{"compound": "Y2PtAl", "space_group": "P4/mmm, No. 123", "method": "SG4", "electronic DOS in a window of about ±0.2 eV centered on the Fermi energy [states/eV per atom]": 0.403, "mean carrier speed at the Fermi energy [10⁵ m/s]": 4.945}
{"compound": "W5RuPt4", "space_group": "P4/mmm", "method": "HSE", "electronic DOS in a window of about ±0.2 eV centered on the Fermi energy [states/eV per atom]": 0.479}
{"compound": "In3BiTe4", "space_group": "I4/mmm, No. 139", "method": "r²SCAN", "electronic DOS in a window of about ±0.2 eV centered on the Fermi energy [states/eV per atom]": 0.503}
{"compound": "TaTi2SiC4", "space_group": "P3m1, No. 156", "method": "MGGAC", "electronic DOS in a window of about ±0.2 eV centered on the Fermi energy [states/eV per atom]": 0.264}
{"compound": "PdGaO2", "space_group": "R-3m, No. 166", "system": "(11-20) surface plane, 7.3-Å-thick slab", "method": "vdW-DF3-opt2", "electronic DOS in a window of about ±0.2 eV centered on the Fermi energy [states/eV per atom]": 0.176}
{"compound": "CuTeSe", "space_group": "P213, No. 198", "system": "(1 1 0) surface plane, 8.9-Å-thick slab", "method": "DFT-LDA", "electronic DOS in a window of about ±0.2 eV centered on the Fermi energy [states/eV per atom]": 0.520}
{"compound": "BaSc2S3", "space_group": "P-3m1, No. 164", "system": "(11-20) surface plane, 9.5-Å-thick slab", "method": "r²SCAN+SOC", "electronic DOS in a window of about ±0.2 eV centered on the Fermi energy [states/eV per atom]": 0.501}
{"compound": "CaCoNiSi2", "space_group": "I-4m2, No. 119", "method": "r²SCAN", "electronic DOS in a window of about ±0.2 eV centered on the Fermi energy [states/eV per atom]": 0.689}
{"compound": "SrCd2", "space_group": "Imma, No. 74", "system": "(1 1 0) surface plane, 4.3-Å-thick slab", "method": "GGA-PBEsol", "remark": "doubtful", "electronic DOS in a window of about ±0.2 eV centered on the Fermi energy [states/eV per atom]": 0.484}
{"compound": "SrCo2Ga2", "space_group": "P4/nmm", "method": "HISS", "electronic DOS in a window of about ±0.2 eV centered on the Fermi energy [states/eV per atom]": 0.456}
{"compound": "Ti7Rh", "space_group": "Immm, No. 71", "system": "(1 0 0) surface plane, 4.6-Å-thick slab", "method": "HISS", "electronic DOS in a window of about ±0.2 eV centered on the Fermi energy [states/eV per atom]": 0.672}
{"compound": "YZr4Ru5", "space_group": "P4/mmm", "method": "GGA-PBEsol", "electronic DOS in a window of about ±0.2 eV centered on the Fermi energy [states/eV per atom]": 0.292, "arithmetic mean of the Voigt and Reuss shear moduli [GPa]": 80.60, "Hill-averaged Young's modulus [GPa]": 210.1, "elastic stiffness constant C11 [GPa]": 337.0, "elastic stiffness constant C12 [GPa]": 103.4, "elastic stiffness constant C13 [GPa]": 99.24}